Within revPBE, GaAlAu in #216 (remark: doubtful: it includes the strain energy of another functional's geometry) is found to have an AuAl2–AuGa2 mixing energy (Fm-3m endmembers as reference) of 19.43 meV/atom.